Q: What does SCAN give for W2Ta2Se7Te (Pm)?
A: The density of states within about 0.4 eV of the Fermi level is 0.407 states/eV per atom.

Q: What does DFT (PBEsol) give for orthorhombic Ru2P (Pnma, orthorhombic) (ε_biax = -1% in the (001) plane)?
A: The density of states within about 0.4 eV of the Fermi level is 0.866 states/eV per atom, the energy relative to the unstrained cell is 2.584 meV/atom and the mean in-plane stress, positive in tension is -3.558 GPa.

Task: estimate the DFT (PBE) result for orthorhombic ordered Sn0.5Ge0.5Pb7 (Amm2, orthorhombic).
Answer: density of states within about 0.4 eV of the Fermi level 0.331 states/eV per atom

Q: What does SCAN give for monoclinic NiZnO2 (Cm, monoclinic) (remark: not the ground state)?
A: The density of states within about 0.4 eV of the Fermi level is 0.375 states/eV per atom and the largest spin moment on one atom is 1.490 μB.

Q: What does DFT (PBEsol) give for orthorhombic RuV3O8 (Cmmm, orthorhombic) (uniaxially strained by -0.5% along [001])?
A: The density of states within about 0.4 eV of the Fermi level is 0.549 states/eV per atom, the spin polarisation near the Fermi level is 40.22 % and the largest spin moment on one atom is 0.511 μB.

Q: What does DFT (LDA) give for B2 MnZn (Pm-3m, cubic)?
A: The density of states within about 0.4 eV of the Fermi level is 0.758 states/eV per atom and the largest spin moment on one atom is 3.167 μB.
In the lab, Mn0.50Zn0.50 (alloy, β1, CsCl type, Pm-3m) shows an ordered moment of 3.4 μB (for Mn, canted, total Mn moment, neutron diffraction).

Q: What does DFT (r2SCAN) give for orthorhombic Ti2NbCo9 (Cmmm, orthorhombic) (uniaxially strained by +3.6% along [100])?
A: The density of states within about 0.4 eV of the Fermi level is 1.114 states/eV per atom, the energy relative to the unstrained cell is 14.05 meV/atom and the uniaxial stress, positive in tension is 11.02 GPa.

Q: What does DFT (PBE) give for PtCu5Sn6 (C2/m) (+1% biaxial strain in the (001) plane)?
A: The density of states within about 0.4 eV of the Fermi level is 0.335 states/eV per atom.

Task: estimate the DFT (PBEsol) result for hexagonal NbVN2 (P-6, hexagonal) (ε_biax = +3% in the (0001) plane).
Answer: density of states within about 0.4 eV of the Fermi level 0.217 states/eV per atom, energy relative to the unstrained cell 39.34 meV/atom and mean in-plane stress, positive in tension 20.80 GPa

Task: estimate the r2SCAN+rVV10 result for ZrMo5N6 (C2/m).
Answer: density of states within about 0.4 eV of the Fermi level 0.406 states/eV per atom

Q: What does WC give for NaCl-type CdSe (input structure: Pmmn, No. 59) (remark: doubtful)?
A: The density of states within about 0.4 eV of the Fermi level is 0.186 states/eV per atom.

Task: estimate the revPBE result for trigonal Ta2Nb5VN8 (P3m1, trigonal) (under an applied pressure of 12 GPa).
Answer: density of states within about 0.4 eV of the Fermi level 0.367 states/eV per atom

Q: What does LDA+U give for Sn5Cd3O8 (Cm) (on the lattice of Sn5Ge3O8)?
A: The density of states within about 0.4 eV of the Fermi level is 0.201 states/eV per atom.

Q: What does PBE+D3(BJ) give for trigonal TaTi3Se8 (P-3m1, trigonal)?
A: The density of states within about 0.4 eV of the Fermi level is 0.378 states/eV per atom.

Task: estimate the DFT (LDA) result for orthorhombic ordered Ta0.5Nb0.5WSe4 (Pmm2, orthorhombic).
Answer: density of states within about 0.4 eV of the Fermi level 0.362 states/eV per atom

Q: What does PBE+D3(BJ) give for W2Sn2S3Se5 (P3m1) (at 4 GPa)?
A: The density of states within about 0.4 eV of the Fermi level is 0.286 states/eV per atom.

Task: estimate the LAK result for Hf3ZrTi2N6 (C2/m).
Answer: density of states within about 0.4 eV of the Fermi level 0.378 states/eV per atom

Task: estimate the PW91 result for orthorhombic SrLaFeO4 (Cmcm, orthorhombic).
Answer: density of states within about 0.4 eV of the Fermi level 0.304 states/eV per atom and spin polarisation near the Fermi level -50.94 %

Task: estimate the DFT (r2SCAN) result for Zr4Ta4SiCN4 (C222).
Answer: density of states within about 0.4 eV of the Fermi level 0.387 states/eV per atom

Task: estimate the DFT (PBEsol) result for Lu2ScTl9 (P-3m1).
Answer: density of states within about 0.4 eV of the Fermi level 0.513 states/eV per atom

Q: What does PBE+rVV10L give for δ3-MoN (ε_biax = +1% in the (0001) plane) (remark: doubtful: the average over energy may be far from the value at the Fermi level itself, and can even change the other way)?
A: The density of states within about 0.4 eV of the Fermi level is 0.400 states/eV per atom.

Q: What does DFT (PBEsol) give for tetragonal Nb4VSi (P4/mcc, tetragonal)?
A: The density of states within about 0.4 eV of the Fermi level is 1.127 states/eV per atom.

Task: estimate the DFT (PBE) result for Co5Ag6Cu (P3m1).
Answer: density of states within about 0.4 eV of the Fermi level 0.768 states/eV per atom, spin polarisation near the Fermi level -61.05 % and largest spin moment on one atom 1.858 μB

Q: What does LAK give for spinel AlV2O4 (Fd-3m, cubic)?
A: The density of states within about 0.4 eV of the Fermi level is 0.440 states/eV per atom, the spin polarisation near the Fermi level is 99.97 % and the largest spin moment on one atom is 2.241 μB.